Simulation summary

orthorhombic TaMo₄ [Fmmm, no. 69] by DFT-LDA -> near-Fermi-level density of states (DOS, window half-width ≈ 0.2 eV) 0.551 states/eV per atom
RuRhGa2 [Fm-3m], (110) surface, 4.2 Å film by DFT (PBE) -> near-Fermi-level density of states (DOS, window half-width ≈ 0.2 eV) 1.229 states/eV per atom
IrPd3 [P21/m], (010) surface, 7.7 Å film by DFT (PBEsol) -> near-Fermi-level density of states (DOS, window half-width ≈ 0.2 eV) 1.648 states/eV per atom
B2 LiHg (110) surface, film 11.5 angstroms in thickness by DFT-LDA -> near-Fermi-level density of states (DOS, window half-width ≈ 0.2 eV) 0.373 states/eV per atom